When a Pca2_1 HfO2 (001) slab in vacuum (6 cation layers) (26 Å² surface cell, each face with 2 O replaced at 2 F per O, polar along [001], faces identified by polarization as cut) is calculated with HSE06 on r2SCAN+rVV10 geometries (remark: not checked against measurements; the film left that phase as it relaxed, and what it became depends on the search; the k-mesh can miss a band edge), the ionization energy at the positive polar face is 8.53 eV, the ionization energy of the negative polar surface is 8.54 eV, the Eea (positively polarised face) is 2.72 eV, the electron affinity (EA) on the face with negative polarisation charge is 2.72 eV and the calculated band-gap energy (counting any surface states) is 5.82 eV.

We ran r2SCAN+rVV10 on a freestanding (010)-oriented monoclinic Hf0.5Zr0.5O2 (P21/c) thin film with a thickness of 6 cation layers (layer-by-layer Hf/Zr alternation, 2 O per surface exchanged for F (2 F per O) in a 27 Å² cell) (remark: the same calculation in HSE06 missed its lab check; the k-mesh can miss a band edge) and found that its ionization energy (IE) from the bulk VBM to the mean vacuum level of the two faces is 9.05 eV.